Computed values

Formula & Space group & Method & Remark & Formation energy from the elements [eV/atom] \\
\hline
Ti3Nb & Amm2, #38 & MS2 & doubtful: it includes the strain energy of another functional's geometry & 0.1 \\
Mg2Ge2N3Cl3 & R3, #146 & GGA-PBEsol & - & -0.7 \\